| Crystal | Symmetry | System | Functional | Remark | Result |
|---|---|---|---|---|---|
| Al2Lu | Fd-3m | exactly stoichiometric | PBEsol + transition-state theory with r²SCAN vibrations | the same calculation in r2SCAN missed its lab check on diffusion in compounds; a lower path may exist | local Arrhenius slope −k_B ∂ln D/∂(1/T) at 300 °C for net-transport, non-tracer D of whole formula units 2.89 eV; log10[D_f.u. (cm² s⁻¹)] for net mass transport of complete formula units, not tracer diffusion, at 100 °C -40.5; log10[D_f.u. (cm² s⁻¹)] for net mass transport of complete formula units, not tracer diffusion, at 300 °C -26.9; log10[D_f.u. (cm² s⁻¹)] for net mass transport of complete formula units, not tracer diffusion, at 400 °C -23.1 |
| Al3Ni | Pnma | off-stoichiometric, +0.2 at.% Ni | RPBE + transition-state theory with r²SCAN vibrations | the same calculation in r2SCAN missed its lab check on diffusion in compounds; leaves out a mechanism that could be faster; a lower path may exist | diffusion activation energy Q in the c direction at 300 °C for net transport of entire formula units (not tracer diffusion) 1.60 eV; log10[D_f.u. (cm² s⁻¹)] for net mass transport, not tracer diffusion, at 100 °C, ∥ c -24.2; log10[D_f.u. (cm² s⁻¹)] for net mass transport, not tracer diffusion, at 300 °C, ∥ c -16.6; log10[D_f.u. (cm² s⁻¹)] for net mass transport, not tracer diffusion, at 400 °C, ∥ c -14.5 |
| rhodium silicide | Pnma | off-stoichiometric, +0.2 at.% Si | PBEsol + transition-state theory with r²SCAN vibrations | the same calculation in r2SCAN missed its lab check on diffusion in compounds; a lower path may exist | diffusion activation energy Q in the a direction at 300 °C for net transport of entire formula units (not tracer diffusion) 3.31 eV; log10 D_a of whole formula units (D_a in cm²/s, net transport along a, not tracer) at 100 °C -46.5; log10 D_a of whole formula units (D_a in cm²/s, net transport along a, not tracer) at 300 °C -31.5; log10 D_a of whole formula units (D_a in cm²/s, net transport along a, not tracer) at 400 °C -27.1 |
| Al3Ta | I4/mmm | 0.2 at.% excess Al, D022 structure | PBEsol + transition-state theory with r²SCAN vibrations | the same calculation in r2SCAN missed its lab check on diffusion in compounds; a lower path may exist | E_a of the formula-unit net-transport diffusivity (not tracer) at 300 °C, ⊥ c 4.19 eV; log10 of the mass-transport (not tracer) diffusion coefficient of whole formula units in cm²/s at 100 °C in the basal plane -57.5; log10 of the mass-transport (not tracer) diffusion coefficient of whole formula units in cm²/s at 300 °C in the basal plane -37.8; log10 of the mass-transport (not tracer) diffusion coefficient of whole formula units in cm²/s at 400 °C in the basal plane -32.3 |
| iridium monosilicide | Pnma | off-stoichiometric, +0.2 at.% Ir | r²SCAN + transition-state theory with r²SCAN vibrations | this method missed its lab check on diffusion in compounds; the perfect crystal would probably distort at 0 K; the crystal distorts easily, so it may depend on the cell; may not be converged with the cell's size; a lower path may exist | E_a of the formula-unit net-transport diffusivity (not tracer) at 300 °C, ∥ b 2.17 eV; lg(D_∥b/(cm²/s)) for net, non-tracer transport of complete formula units, T = 100 °C -33.9; lg(D_∥b/(cm²/s)) for net, non-tracer transport of complete formula units, T = 300 °C -23.7; lg(D_∥b/(cm²/s)) for net, non-tracer transport of complete formula units, T = 400 °C -20.9; frequency factor of the diffusion coefficient for net transport of entire formula units in the b direction (not tracer diffusion) 3e-05 cm²/s; activation volume of the effective mass-transport diffusion coefficient of complete formula units, non-tracer, ∥ b 0.72 atomic volumes |
| lutetium monosilicide | Cmcm | off-stoichiometric, +0.2 at.% Lu | RPBE + transition-state theory with r²SCAN vibrations | the same calculation in r2SCAN missed its lab check on diffusion in compounds; a lower path may exist | E_a of the formula-unit net-transport diffusivity (not tracer) at 300 °C, ∥ b 4.17 eV; lg(D_∥b/(cm²/s)) for net, non-tracer transport of complete formula units, T = 100 °C -57.1; lg(D_∥b/(cm²/s)) for net, non-tracer transport of complete formula units, T = 300 °C -37.4; lg(D_∥b/(cm²/s)) for net, non-tracer transport of complete formula units, T = 400 °C -31.9 |
| TiSi2 | Fddd | 0.2 at.% excess Ti, with a the shortest axis and c the longest | r²SCAN + transition-state theory with r²SCAN vibrations | this method missed its lab check on diffusion in compounds; leaves out a mechanism that could be faster; a lower path may exist | E_a of the formula-unit net-transport diffusivity (not tracer) at 300 °C, ∥ b 3.35 eV; lg(D_∥b/(cm²/s)) for net, non-tracer transport of complete formula units, T = 100 °C -45.8; lg(D_∥b/(cm²/s)) for net, non-tracer transport of complete formula units, T = 300 °C -30.0; lg(D_∥b/(cm²/s)) for net, non-tracer transport of complete formula units, T = 400 °C -25.6; frequency factor of the diffusion coefficient for net transport of entire formula units in the b direction (not tracer diffusion) 0.3 cm²/s; activation volume of the effective mass-transport diffusion coefficient of complete formula units, non-tracer, ∥ b 0.60 atomic volumes |
| Ni2Al3 | P-3m1 | 0.2 at.% excess Ni | PBEsol + transition-state theory with r²SCAN vibrations | the same calculation in r2SCAN missed its lab check on diffusion in compounds; leaves out a mechanism that could be faster; a lower path may exist | E_a of the formula-unit net-transport diffusivity (not tracer) at 300 °C, ⊥ c 3.18 eV; log10 of the mass-transport (not tracer) diffusion coefficient of whole formula units in cm²/s at 100 °C in the basal plane -45.1; log10 of the mass-transport (not tracer) diffusion coefficient of whole formula units in cm²/s at 300 °C in the basal plane -30.1; log10 of the mass-transport (not tracer) diffusion coefficient of whole formula units in cm²/s at 400 °C in the basal plane -26.0 |
| Al2Ti | Cmmm | Al-rich by 0.2 at.%, lattice parameter a smaller than b | r²SCAN + transition-state theory with r²SCAN vibrations | this method missed its lab check on diffusion in compounds; a lower path may exist | diffusion activation energy Q in the a direction at 300 °C for net transport of entire formula units (not tracer diffusion) 3.25 eV; log10 D_a of whole formula units (D_a in cm²/s, net transport along a, not tracer) at 100 °C -44.4; log10 D_a of whole formula units (D_a in cm²/s, net transport along a, not tracer) at 300 °C -29.5; log10 D_a of whole formula units (D_a in cm²/s, net transport along a, not tracer) at 400 °C -25.2; D_0,a(formula unit), net transport, not tracer 0.1 cm²/s; ΔV* for diffusion of whole formula units ∥ a (net transport, not tracer) 0.96 atomic volumes |
| Ru2Si | Pnma | 0.2 at.% excess Ru | PBEsol + transition-state theory with r²SCAN vibrations | the same calculation in r2SCAN missed its lab check on diffusion in compounds; a lower path may exist | E_a of the formula-unit net-transport diffusivity (not tracer) at 300 °C, ∥ b 3.69 eV; lg(D_∥b/(cm²/s)) for net, non-tracer transport of complete formula units, T = 100 °C -50.9; lg(D_∥b/(cm²/s)) for net, non-tracer transport of complete formula units, T = 300 °C -33.5; lg(D_∥b/(cm²/s)) for net, non-tracer transport of complete formula units, T = 400 °C -28.7 |
| Zr4Al3 | P6/mmm | 0.2 at.% excess Zr | r²SCAN + transition-state theory with r²SCAN vibrations | this method missed its lab check on diffusion in compounds; leaves out a mechanism that could be faster; a lower path may exist | diffusion activation energy Q in the c direction at 300 °C for net transport of entire formula units (not tracer diffusion) 6.34 eV; log10[D_f.u. (cm² s⁻¹)] for net mass transport, not tracer diffusion, at 100 °C, ∥ c -81.3; log10[D_f.u. (cm² s⁻¹)] for net mass transport, not tracer diffusion, at 300 °C, ∥ c -51.4; log10[D_f.u. (cm² s⁻¹)] for net mass transport, not tracer diffusion, at 400 °C, ∥ c -43.1; D_0 for net transport of whole formula units (not tracer), ∥ c 20000 cm²/s; pressure-derived activation volume V_a of the formula-unit mass-transport diffusivity (non-tracer), along [001] 0.51 atomic volumes |
| NbSi2 | P6222 | stoichiometric crystal | r²SCAN + transition-state theory with r²SCAN vibrations | this method missed its lab check on diffusion in compounds; a lower path may exist | E_a of the formula-unit net-transport diffusivity (not tracer) at 300 °C, ⊥ c 6.75 eV; log10 of the mass-transport (not tracer) diffusion coefficient of whole formula units in cm²/s at 100 °C in the basal plane -90.4; log10 of the mass-transport (not tracer) diffusion coefficient of whole formula units in cm²/s at 300 °C in the basal plane -58.5; log10 of the mass-transport (not tracer) diffusion coefficient of whole formula units in cm²/s at 400 °C in the basal plane -49.7; D_0 for net transport of whole formula units (not tracer), ⟂ c 6 cm²/s; ΔV* of the net-transport diffusivity of whole formula units (not tracer), in the basal plane 1.16 atomic volumes |
| AlHf | Cmcm | off-stoichiometric, +0.2 at.% Hf | RPBE + transition-state theory with r²SCAN vibrations | the same calculation in r2SCAN missed its lab check on diffusion in compounds; a lower path may exist | diffusion activation energy Q in the c direction at 300 °C for net transport of entire formula units (not tracer diffusion) 2.18 eV; log10[D_f.u. (cm² s⁻¹)] for net mass transport, not tracer diffusion, at 100 °C, ∥ c -34.3; log10[D_f.u. (cm² s⁻¹)] for net mass transport, not tracer diffusion, at 300 °C, ∥ c -23.7; log10[D_f.u. (cm² s⁻¹)] for net mass transport, not tracer diffusion, at 400 °C, ∥ c -20.9 |
| zirconium monosilicide | Cmcm | off-stoichiometric, +0.2 at.% Si | r²SCAN + transition-state theory with r²SCAN vibrations | this method missed its lab check on diffusion in compounds; a lower path may exist | diffusion activation energy Q in the a direction at 300 °C for net transport of entire formula units (not tracer diffusion) 3.97 eV; log10 D_a of whole formula units (D_a in cm²/s, net transport along a, not tracer) at 100 °C -56.9; log10 D_a of whole formula units (D_a in cm²/s, net transport along a, not tracer) at 300 °C -38.1; log10 D_a of whole formula units (D_a in cm²/s, net transport along a, not tracer) at 400 °C -32.9; D_0,a(formula unit), net transport, not tracer 0.0006 cm²/s; ΔV* for diffusion of whole formula units ∥ a (net transport, not tracer) 1.19 atomic volumes |
| platinum dialuminide | Fm-3m | off-stoichiometric, +0.2 at.% Pt | RPBE + transition-state theory with r²SCAN vibrations | the same calculation in r2SCAN missed its lab check on diffusion in compounds; a lower path may exist | local Arrhenius slope −k_B ∂ln D/∂(1/T) at 300 °C for net-transport, non-tracer D of whole formula units 2.35 eV; log10[D_f.u. (cm² s⁻¹)] for net mass transport of complete formula units, not tracer diffusion, at 100 °C -34.6; log10[D_f.u. (cm² s⁻¹)] for net mass transport of complete formula units, not tracer diffusion, at 300 °C -23.5; log10[D_f.u. (cm² s⁻¹)] for net mass transport of complete formula units, not tracer diffusion, at 400 °C -20.4 |
| tantalum disilicide | P6222 | off-stoichiometric, +0.2 at.% Ta | PBEsol + transition-state theory with r²SCAN vibrations | the same calculation in r2SCAN missed its lab check on diffusion in compounds; a lower path may exist | diffusion activation energy Q in the c direction at 300 °C for net transport of entire formula units (not tracer diffusion) 1.98 eV; log10[D_f.u. (cm² s⁻¹)] for net mass transport, not tracer diffusion, at 100 °C, ∥ c -29.8; log10[D_f.u. (cm² s⁻¹)] for net mass transport, not tracer diffusion, at 300 °C, ∥ c -20.5; log10[D_f.u. (cm² s⁻¹)] for net mass transport, not tracer diffusion, at 400 °C, ∥ c -17.9 |
| AuAl | P21/m | 0.2 at.% excess Al, cell with β = 92° | RPBE + transition-state theory with r²SCAN vibrations | the same calculation in r2SCAN missed its lab check on diffusion in compounds; a lower path may exist | E_a of the formula-unit net-transport diffusivity (not tracer) at 300 °C, ∥ b 1.13 eV; lg(D_∥b/(cm²/s)) for net, non-tracer transport of complete formula units, T = 100 °C -18.0; lg(D_∥b/(cm²/s)) for net, non-tracer transport of complete formula units, T = 300 °C -13.4; lg(D_∥b/(cm²/s)) for net, non-tracer transport of complete formula units, T = 400 °C -11.7 |
| Al4Ca | I4/mmm | exactly stoichiometric | PBEsol + transition-state theory with r²SCAN vibrations | the same calculation in r2SCAN missed its lab check on diffusion in compounds; a lower path may exist | E_a of the formula-unit net-transport diffusivity (not tracer) at 300 °C, ⊥ c 3.30 eV; log10 of the mass-transport (not tracer) diffusion coefficient of whole formula units in cm²/s at 100 °C in the basal plane -42.8; log10 of the mass-transport (not tracer) diffusion coefficient of whole formula units in cm²/s at 300 °C in the basal plane -28.2; log10 of the mass-transport (not tracer) diffusion coefficient of whole formula units in cm²/s at 400 °C in the basal plane -23.8 |
| lanthanum disilicide | I41/amd | off-stoichiometric, +0.2 at.% La | r²SCAN + transition-state theory with r²SCAN vibrations | this method missed its lab check on diffusion in compounds; leaves out a mechanism that could be faster; a lower path may exist | E_a of the formula-unit net-transport diffusivity (not tracer) at 300 °C, ⊥ c 4.11 eV; log10 of the mass-transport (not tracer) diffusion coefficient of whole formula units in cm²/s at 100 °C in the basal plane -54.1; log10 of the mass-transport (not tracer) diffusion coefficient of whole formula units in cm²/s at 300 °C in the basal plane -34.7; log10 of the mass-transport (not tracer) diffusion coefficient of whole formula units in cm²/s at 400 °C in the basal plane -29.4; D_0 for net transport of whole formula units (not tracer), ⟂ c 30 cm²/s; ΔV* of the net-transport diffusivity of whole formula units (not tracer), in the basal plane 2.59 atomic volumes |
| zirconium disilicide | Cmcm | exactly stoichiometric | PBEsol + transition-state theory with r²SCAN vibrations | the same calculation in r2SCAN missed its lab check on diffusion in compounds; a lower path may exist | diffusion activation energy Q in the c direction at 300 °C for net transport of entire formula units (not tracer diffusion) 4.90 eV; log10[D_f.u. (cm² s⁻¹)] for net mass transport, not tracer diffusion, at 100 °C, ∥ c -65.2; log10[D_f.u. (cm² s⁻¹)] for net mass transport, not tracer diffusion, at 300 °C, ∥ c -42.1; log10[D_f.u. (cm² s⁻¹)] for net mass transport, not tracer diffusion, at 400 °C, ∥ c -35.7 |
| titanium trialuminide | I4/mmm | 0.2 at% Ti above stoichiometry, D0_22 (tI8) polymorph | RPBE + transition-state theory with r²SCAN vibrations | the same calculation in r2SCAN missed its lab check on diffusion in compounds | E_a of the formula-unit net-transport diffusivity (not tracer) at 300 °C, ⊥ c 2.79 eV; log10 of the mass-transport (not tracer) diffusion coefficient of whole formula units in cm²/s at 100 °C in the basal plane -40.4; log10 of the mass-transport (not tracer) diffusion coefficient of whole formula units in cm²/s at 300 °C in the basal plane -27.2; log10 of the mass-transport (not tracer) diffusion coefficient of whole formula units in cm²/s at 400 °C in the basal plane -23.6 |
| AlPt | P213 | off-stoichiometric, +0.2 at.% Al | RPBE + transition-state theory with r²SCAN vibrations | the same calculation in r2SCAN missed its lab check on diffusion in compounds; a lower path may exist | local Arrhenius slope −k_B ∂ln D/∂(1/T) at 300 °C for net-transport, non-tracer D of whole formula units 2.42 eV; log10[D_f.u. (cm² s⁻¹)] for net mass transport of complete formula units, not tracer diffusion, at 100 °C -37.5; log10[D_f.u. (cm² s⁻¹)] for net mass transport of complete formula units, not tracer diffusion, at 300 °C -26.1; log10[D_f.u. (cm² s⁻¹)] for net mass transport of complete formula units, not tracer diffusion, at 400 °C -22.9 |
| AlCu | C2/m | off-stoichiometric, +0.2 at.% Al, cell angle beta = 125 deg | RPBE + transition-state theory with r²SCAN vibrations | the same calculation in r2SCAN missed its lab check on diffusion in compounds; leaves out a mechanism that could be faster; a lower path may exist | E_a of the formula-unit net-transport diffusivity (not tracer) at 300 °C, ∥ b 1.27 eV; lg(D_∥b/(cm²/s)) for net, non-tracer transport of complete formula units, T = 100 °C -19.9; lg(D_∥b/(cm²/s)) for net, non-tracer transport of complete formula units, T = 300 °C -13.9; lg(D_∥b/(cm²/s)) for net, non-tracer transport of complete formula units, T = 400 °C -12.2 |
| HfSi | Pnma | 0.2 at.% excess Hf | RPBE + transition-state theory with r²SCAN vibrations | the same calculation in r2SCAN missed its lab check on diffusion in compounds; a lower path may exist | diffusion activation energy Q in the a direction at 300 °C for net transport of entire formula units (not tracer diffusion) 3.19 eV; log10 D_a of whole formula units (D_a in cm²/s, net transport along a, not tracer) at 100 °C -47.8; log10 D_a of whole formula units (D_a in cm²/s, net transport along a, not tracer) at 300 °C -32.2; log10 D_a of whole formula units (D_a in cm²/s, net transport along a, not tracer) at 400 °C -28.1 |